DFT results

1. cadmium iodide CdI [P3̄m1], neutral Cd monovacancy, μ_Cd at the Cd-rich limit: r²SCAN+rVV10 formation energy 0.8 eV
2. Ca₇F₄₈GeMg₁₆ [C2], (010) face: r2SCAN surface energy 0.7 J/m2
3. Ni3ZnGaAl [P4mm]: r2SCAN shear modulus 56 GPa, Young's modulus 151 GPa
4. PbZn2O4 [P4122]: HSE06 theoretical band gap 1.9 eV